Calculated properties

Within GGA-PBEsol, Cu2BaBP (I4mm) is found to have a formation energy from the elements of -0.15 eV atom⁻¹.
Within r2SCAN meta-GGA, Rb3KI4Br2Cl2 (P1) is found to have a V/N of 42.9 A^3/atom.